Calculated properties

1. calcium vanadium oxide CaV3O8 (space group C2/m, #12), (110) slab, film thickness 4.7 Å: r²SCAN+rVV10 surface energy 0.58 J m-2